Computed values

PBE0 predicts that InBN$_2$ (P3m1, No. 156) has a computed smallest valence-to-conduction band gap at the same k-point of 2.170 eV.
LAK gives CuBiF$_4$ (R-3m, No. 166) a computed smallest valence-to-conduction band gap at the same k-point of 1.014 eV.
GGA-PBEsol predicts that BePb$_3$S$_3$Se (R3m, No. 160) has a computed smallest valence-to-conduction band gap at the same k-point of 1.108 eV.
PBE0 gives zinc-blende CdTe (F-43m) a computed smallest valence-to-conduction band gap at the same k-point of 2.313 eV. Measurements on CdTe (F-43m) find a band gap of 1.5 eV (sphalerite, at Γ).
PW91 predicts that YGaAl2N4 (P3m1) has a computed smallest valence-to-conduction band gap at the same k-point of 2.175 eV.
LDA (VWN) predicts that anti-Ruddlesden–Popper Ca4As2O (I4/mmm) has a computed smallest valence-to-conduction band gap at the same k-point of 1.325 eV.
rev-vdW-DF2 gives GeBiSbTe₄ (R3m, #160) (-1% biaxial strain parallel to (0001)) a computed smallest valence-to-conduction band gap at the same k-point of 0.410 eV. As measured, unstrained GeBiSbTe4 (trigonal, R-3m) has a band gap of 0.2 eV.
GGA-PBEsol gives Mg$_2$SSe (P-4m2, No. 115) ((001) plane strained biaxially by +2.4%) a computed smallest valence-to-conduction band gap at the same k-point of 2.559 eV.